Simulation summary

Formula  Space group  Functional  Result
HfO8Sr6  Fm-3m  the study of doping limits (r2SCAN, against HSE06's band edges)  n-type doping limit below the CBM -0.24 eV; p-type pinning energy relative to the VBM 1.46 eV
CdCu2O4  I41/amd  the study of doping limits (r2SCAN, against HSE06's band edges)  n-type doping limit below the CBM -0.21 eV; p-type pinning energy relative to the VBM 0.55 eV
NdCuS2  P21/c  the study of doping limits (r2SCAN, against HSE06's band edges)  n-type doping limit below the CBM 0.91 eV; p-type pinning energy relative to the VBM -0.15 eV
Ga16S31Sr8  P1  the study of doping limits (r2SCAN, against HSE06's band edges)  n-type doping limit below the CBM 0.89 eV; p-type pinning energy relative to the VBM 0.47 eV; higher of the two doping limits, each measured into the gap from its band edge 0.89 eV
magnesium scandium selenide spinel  -  the study of doping limits (r2SCAN, against HSE06's band edges)  n-type doping limit below the CBM -0.30 eV; p-type pinning energy relative to the VBM -0.04 eV; higher of the two doping limits, each measured into the gap from its band edge -0.04 eV
Mg3Nb6O11  P-3m1  the study of doping limits (r2SCAN, against HSE06's band edges)  n-type doping limit below the CBM -0.40 eV; p-type pinning energy relative to the VBM -0.41 eV
AgNa3S2Se6Y4  P3m1  the study of doping limits (r2SCAN, against HSE06's band edges)  n-type doping limit below the CBM 1.13 eV; p-type pinning energy relative to the VBM 0.71 eV; doping limit (lesser of n-type and p-type) 0.71 eV
HgSSeZn  R3m  the study of doping limits (r2SCAN, against HSE06's band edges)  n-type doping limit below the CBM -0.17 eV
B3As2P  Imm2  the study of doping limits (r2SCAN, against HSE06's band edges)  n-type doping limit below the CBM -0.29 eV; p-type pinning energy relative to the VBM -0.98 eV
trigonal yttrium oxysulphide  -  the study of doping limits (r2SCAN, against HSE06's band edges)  n-type doping limit below the CBM -0.64 eV; p-type pinning energy relative to the VBM 0.28 eV
BiS6Y3  P21/m  the study of doping limits (r2SCAN, against HSE06's band edges)  n-type doping limit below the CBM 0.75 eV; p-type pinning energy relative to the VBM 0.57 eV; higher of the two doping limits, each measured into the gap from its band edge 0.75 eV
luzonite AlAs4Ga3  P-43m  the study of doping limits (r2SCAN, against HSE06's band edges)  n-type doping limit below the CBM -0.22 eV; p-type pinning energy relative to the VBM -0.59 eV
zinc-blende boron phosphide  -  the study of doping limits (r2SCAN+rVV10, against HSE06's band edges)  n-type doping limit below the CBM -1.00 eV; p-type pinning energy relative to the VBM -0.96 eV
CoPSe (cobalt phosphoselenide)  Pbca  the study of doping limits (r2SCAN, against HSE06's band edges)  n-type doping limit below the CBM 0.02 eV; p-type pinning energy relative to the VBM 0.13 eV
BiGa2S4  P4/nnc  the study of doping limits (r2SCAN, against HSE06's band edges)  n-type doping limit below the CBM 0.71 eV
Al5BeLi4Mg4NaTe20Zn5  P1  the study of doping limits (r2SCAN, against HSE06's band edges)  n-type doping limit below the CBM 1.28 eV; p-type pinning energy relative to the VBM 1.07 eV; doping limit (lesser of n-type and p-type) 1.07 eV
Ba2N3Ta  C2/c  the study of doping limits (r2SCAN, against HSE06's band edges)  n-type doping limit below the CBM -0.38 eV
NaLiMgGeSe4  I-4  the study of doping limits (r2SCAN+rVV10, against HSE06's band edges)  n-type doping limit below the CBM 1.52 eV
Li3TaO4 (lithium orthotantalate)  P2/c  the study of doping limits (r2SCAN, against HSE06's band edges)  n-type doping limit below the CBM 0.81 eV; p-type pinning energy relative to the VBM 1.68 eV
Ba2GeSi3  Pnma  the study of doping limits (r2SCAN, against HSE06's band edges)  n-type doping limit below the CBM -0.52 eV
AgF3SSr2  P4/nmm  the study of doping limits (r2SCAN, against HSE06's band edges)  n-type doping limit below the CBM 1.66 eV
Rb3BiSe3  P213  the study of doping limits (r2SCAN+rVV10, against HSE06's band edges)  n-type doping limit below the CBM 0.25 eV
K8Bi7SbO24  R3  the study of doping limits (r2SCAN, against HSE06's band edges)  n-type doping limit below the CBM -1.38 eV
Al9InMg5Te20  I-4  the study of doping limits (r2SCAN+rVV10, against HSE06's band edges)  n-type doping limit below the CBM 0.88 eV; p-type pinning energy relative to the VBM 0.93 eV; doping limit (lesser of n-type and p-type) 0.88 eV
BiCs3Se3  P213  the study of doping limits (r2SCAN+rVV10, against HSE06's band edges)  n-type doping limit below the CBM 0.28 eV
Bi4Al5Ir3O18  P2  the study of doping limits (r2SCAN, against HSE06's band edges)  n-type doping limit below the CBM 1.50 eV
Cu2CdSnTe2Se2  Fmm2  the study of doping limits (r2SCAN+rVV10, against HSE06's band edges)  n-type doping limit below the CBM 0.13 eV; p-type pinning energy relative to the VBM -0.10 eV
marcasite iron ditelluride  -  the study of doping limits (r2SCAN, against HSE06's band edges)  n-type doping limit below the CBM 0.24 eV; p-type pinning energy relative to the VBM -0.61 eV
I-copper(I) tetrathiomolybdate  I-42m  the study of doping limits (r2SCAN+rVV10, against HSE06's band edges)  n-type doping limit below the CBM -0.25 eV; p-type pinning energy relative to the VBM 0.32 eV; higher of the two doping limits, each measured into the gap from its band edge 0.32 eV
α-SnO  P4/nmm  the study of doping limits (r2SCAN+rVV10, against HSE06's band edges)  n-type doping limit below the CBM -0.64 eV; p-type pinning energy relative to the VBM -0.62 eV; doping limit (lesser of n-type and p-type) -0.64 eV
ClHoO4W  C2/m  the study of doping limits (r2SCAN, against HSE06's band edges)  n-type doping limit below the CBM 0.41 eV; p-type pinning energy relative to the VBM 0.87 eV
Cu2MgI4  P-3m1  the study of doping limits (r2SCAN+rVV10, against HSE06's band edges)  n-type doping limit below the CBM 2.10 eV